crystal & symmetry & theory & result \\
\hline
As$_{2}$CaP & P-1 & DFT-r2SCAN & elastic constant (C11) 78.2 GPa; elastic constant (C12) 23.6 GPa; elastic constant (C13) 23.3 GPa; elastic constant (C22) 114 GPa; elastic constant (C23) 27.3 GPa; elastic constant (C33) 105 GPa \\
AuNaO$_{14}$S$_{4}$ & P2$_{1}$/c & DFT-r2SCAN & elastic constant (C44) 7.3 GPa; elastic constant (C55) 19.2 GPa; elastic constant (C66) 8.0 GPa; elastic constant (C15) -9.7 GPa; elastic constant (C25) 1.8 GPa; elastic constant (C35) -8.4 GPa \\